First-principles data

Fe7Co2 [P-3m1]
functional: DFT-r2SCAN
lowest zone-centre optic mode frequency (negative when imaginary): 152.7 cm-1

AsRhZr [P$\bar{6}$2m, hexagonal], (10$\bar{1}$0) surface, thickness t = 22.9 Å
functional: DFT-HSE06
remark: doubtful: the cell's symmetry or starting geometry may have kept it from a lower structure
work function: 3.52 eV

ordered ScP$_{0.5}$As$_{0.5}$ [R$\bar{3}$m, rhombohedral]
functional: TM
DOS near E$_{F}$ (about ±0.4 eV): 0.140 states/eV per atom

L12 NbRu$_{3}$ [Pm$\bar{3}$m, cubic], $\mathrm{Rh_{Nb}}$, 1 of 8 replaced
functional: DFT-HSE06
DOS near E$_{F}$ (about ±0.4 eV): 0.821 states/eV per atom

SiTe [C2, monoclinic], two-dimensional crystal, N = 2 layers
functional: rVV10
EA: 4.01 eV

NaLi2H3N2 [Pm], C substituting for N (4-fold site), 1 in 8
functional: DFT-r2SCAN
total spin magnetic moment of the cell: 1 μ_B
highest spin moment of any atom: 0.189 μ_B

Au$_{3}$Pd$_{13}$ [Amm2, orthorhombic]
functional: DFT-PBEsol
DOS near E$_{F}$ (about ±0.4 eV): 1.531 states/eV per atom

AgBaLaS$_{3}$ [P2$_{1}$/m, monoclinic]
functional: MACE-MPA-0 (machine-learned potential)
formation energy: -1.65 eV atom⁻¹

CuMnZr$_{2}$ [P4/mmm, tetragonal]
functional: PET-OMat-S (machine-learned potential)
remark: without LO-TO splitting
highest phonon wavenumber at q = 0 (without LO–TO splitting): 234 cm-1

MgYPt2, (110) film, about 7 Å thick, with Cd for the outermost Mg
functional: DFT-HSE06
calculated energy gap: 0.00 eV

C$_{4}$Hf$_{3}$V [Pm$\bar{3}$m, cubic]
functional: DFT-r2SCAN
DOS near E$_{F}$ (about ±0.4 eV): 0.331 states/eV per atom

AlZn$_{7}$ [P$\bar{6}$m2, hexagonal], neutral $\mathrm{V_{Zn}}$ (site 2 of 3), 48-atom simulation cell, Zn-rich chemical potentials
functional: DFT-PBEsol
defect formation energy: 0.39 eV

AlPdRhZn [P4mm, tetragonal]
functional: PET-MAD-S 1.6 (machine-learned potential)
G$_{Hill}$: 71.71 GPa
VRH-averaged elastic modulus E: 186.2 GPa
second-order elastic constant C$_{11}$: 222.4 GPa
second-order elastic constant C$_{12}$: 127.8 GPa
second-order elastic constant C$_{13}$: 122.3 GPa
second-order elastic constant C$_{33}$: 199.3 GPa

CaHfLa$_{2}$O$_{6}$ [P2$_{1}$/c, monoclinic]
functional: SevenNet-l3i5 (machine-learned potential)
formation energy: -3.43 eV atom⁻¹

WMoSe2Te2 [C2/m], sheet, 1 layer
functional: HSE06+D3
cleavage energy: 0.36 J/m2

CLi$_{2}$N$_{2}$ [I4/mmm, tetragonal], (100) surface, thickness t = 3.7 Å
functional: DFT-r2SCAN
E$_{vac}$ − E$_{VBM}$: 5.10 eV

Ag$_{2}$InSSe$_{2}$ [Cc, monoclinic], (010) surface, thickness t = 18.7 Å
functional: DFT-PBEsol
work function: 5.70 eV

Fe$_{2}$Hf$_{5}$Ni$_{2}$Zr$_{7}$ [C2, monoclinic]
functional: DFT-PBEsol
mass density: 9.867 g cm⁻³
mean nearest-neighbour distance: 2.801 Å
a-axis length: 6.368 Å
lattice parameter b: 14.61 Å
c-axis length: 6.366 Å
conventional-cell β: 90.00 deg

SrCaMg8Ge6 [I4/mmm]
functional: revTPSS
remark: doubtful: it includes the strain energy of another functional's geometry
enthalpy of mixing ΔH$_{mix}$ from the P4/mmm end members SrMg$_{4}$Ge$_{3}$ and CaMg$_{4}$Ge$_{3}$: 1.088 meV per atom

AgAlSe$_{2}$ [Pna2$_{1}$, orthorhombic]
functional: r2SCANh
calculated energy gap: 2.51 eV
observed: AgAlSe2 (chalcopyrite, I-42d): band gap 2.55 eV

Cl$_{2}$Fr$_{4}$O, (100)-cut slab, film thickness ~14 Å, plane indexed on the ordered lattice, Cs replacing the outermost Fr atoms
functional: optPBE-vdW
EA: 2.24 eV

As$_{2}$CdCs$_{2}$Sr [P$\bar{4}$m2, tetragonal]
functional: MS1
calculated width of the largest electronic gap close to E$_{F}$: 0.933 eV
calculated highest occupied to lowest unoccupied eigenvalue gap: 0.933 eV

GeTi$_{3}$ [Pm$\bar{3}$n, cubic], neutral $\mathrm{V_{Ge}}$, 32 atoms per supercell
functional: r2SCAN+SOC
DOS near E$_{F}$ (about ±0.4 eV): 1.339 states/eV per atom

TiRu2Si [Fm-3m], (110) surface, 18.9 Å film
functional: DFT (LDA)
remark: doubtful: it includes the strain energy of another functional's geometry
surface energy: 2.90 J/m2